4H-SiC, doped with 10^20.7 cm⁻³ Al and 10^19 cm⁻³ N, grown at 1600 °C with anion share 0.7 was studied in VASP (PBEsol), where its log10 of the free hole concentration p in cm⁻³ equals 20.69, its acceptor level EA equals 0.160 eV, its log10 of the compensating charge concentration in cm⁻³ equals 18.28 and its supersaturation in energy terms equals 0.509 eV.